DFT results

* Mn<sub>2</sub>LaSi<sub>2</sub>C (No. 123): r²SCAN elastic constant C<sub>11</sub> 233 GPa, elastic constant C<sub>12</sub> 55.9 GPa, elastic constant C<sub>13</sub> 49.6 GPa, elastic constant C<sub>33</sub> 231 GPa, elastic constant C<sub>44</sub> 91.0 GPa, elastic constant C<sub>66</sub> 86.2 GPa
* Ga<sub>2</sub>Ba<sub>2</sub>Ge (No. 12): r²SCAN elastic constant C<sub>46</sub> -0.1 GPa
* Fe<sub>21</sub>O<sub>23</sub> (No. 1): r2SCAN+U elastic constant C<sub>11</sub> 244 GPa, elastic constant C<sub>12</sub> 112 GPa, elastic constant C<sub>13</sub> 118 GPa, elastic constant C<sub>22</sub> 248 GPa, elastic constant C<sub>23</sub> 125 GPa, elastic constant C<sub>33</sub> 251 GPa
* Ga<sub>3</sub>Ni<sub>2</sub>Mg<sub>2</sub> (No. 12): r²SCAN elastic constant C<sub>44</sub> 82.6 GPa, elastic constant C<sub>55</sub> 50.5 GPa, elastic constant C<sub>66</sub> 42.9 GPa, elastic constant C<sub>15</sub> -3.1 GPa, elastic constant C<sub>25</sub> -0.8 GPa, elastic constant C<sub>35</sub> 35.0 GPa